According to r²SCAN+D3(BJ), a selenium-on-germanium substitution (Se_Ge) in GeS2 [P42/nmc] (sublattice concentration 1/8) has a lattice constant a of 3.455 Å, a lattice constant c of 11.47 Å, a mean distance from the doped site to its 4 nearest neighbours of 2.421 Å and a change in volume per atom of 1.960 %.

At the DFT-PBEsol level, SrCu2SiS4 [I-42m] (remark: doubtful) shows an electron effective mass of 0.50 m_e.

At the AM05 level, Ba substituting for K in KHClI [Pm] (1 in 8) (remark: doubtful: the moment doesn't fit the electron count, so bands are partly filled on this k-mesh) shows a net spin moment of the cell of 0.750 μB and a largest spin moment on one atom of 0.412 μB.

At the vdW-DF-cx level, Ir2Fe [P21/m] shows a density of states within about 0.4 eV of the Fermi level of 1.078 states/eV per atom and a largest spin moment on one atom of 2.245 μB.

According to WC, YScPd [Pnma] has a density of states within about 0.4 eV of the Fermi level of 1.099 states/eV per atom.

At the DFT (LDA) level, a neutral vacancy on the arsenic sublattice (V_As) (5-fold site) in Cu4Ca2GeAs3 [P-4m2] (30-atom supercell, elemental reference states) (remark: doubtful: it includes the strain energy of another functional's geometry) shows a formation energy of 3.1 eV.

According to r²SCAN+D3(BJ)-ATM, a neutral vacancy on the molybdenum sublattice (v_Mo) in MoV2Si [P42/mmc] (32 atoms/cell) (remark: doubtful: the average over energy may be far from the value at the Fermi level itself, and can even change the other way) has a density of states within about 0.4 eV of the Fermi level of 0.737 states/eV per atom.

At the DFT-r2SCAN level, a (100)-oriented surface of marcasite FeS2 (6.6 Å thick layer) shows a surface energy of 2.0 J/m2.